DFT results

crystal; space group; case; functional; result
Ge1 Hf2 O6; P-3m1; -; MACE-MPA-0 (machine-learned potential); lowest optical phonon at the zone centre (negative if imaginary) -89.48 cm⁻¹
Ba1 Hf2 O6 Sn1; Pmm2; -; PBEsol; "lowest optical phonon at the zone centre (negative if imaginary) 31.43 cm⁻¹; mean electronic relative permittivity 5.301; long-wavelength refractive index (mean over directions) 2.302"
S2 Zr1; -; isolated sheet, +0.75% uniaxial strain along a shortest lattice vector; PET-MAD-S 1.6 (machine-learned potential); lowest optical phonon at the zone centre (negative if imaginary) 162.3 cm⁻¹
S3 Sb2; C2/m; -3% biaxial strain in the (001) plane; PBE+D3(BJ); lowest optical phonon at the zone centre (negative if imaginary) 45.40 cm⁻¹
Ag2 In1 Mg1; Fm-3m; on the lattice of MgAg2Cd; PBE; lowest optical phonon at the zone centre (negative if imaginary) 85.51 cm⁻¹
Ge5 Si1; Imm2; -; GFN1-xTB (tight binding); lowest optical phonon at the zone centre (negative if imaginary) 65.81 cm⁻¹
InGaAlP3; P3m1; -; PET-OMat-S (machine-learned potential); lowest optical phonon at the zone centre (negative if imaginary) 58.23 cm⁻¹
InAl7P8; R3m; -; PET-MAD-S 1.6 (machine-learned potential); lowest optical phonon at the zone centre (negative if imaginary) 41.33 cm⁻¹
Cu1 O2 Sn1; -; isolated sheet, +1.6% biaxial strain in its plane; PBEsol; lowest optical phonon at the zone centre (negative if imaginary) 149.6 cm⁻¹
Al1 B2 Ga1 N4; Amm2; -2% uniaxial strain along [001]; PBEsol; "lowest optical phonon at the zone centre (negative if imaginary) 201.2 cm⁻¹; mean electronic relative permittivity 5.118; long-wavelength refractive index (mean over directions) 2.262"
chalcopyrite MgSiN2; I-42d; -2.4% biaxial strain in the (001) plane; r²SCAN; lowest optical phonon at the zone centre (negative if imaginary) 322.2 cm⁻¹
Al2 Ga1 O6 Y1; Pm; -; SevenNet-0 (machine-learned potential); lowest optical phonon at the zone centre (negative if imaginary) -112.2 cm⁻¹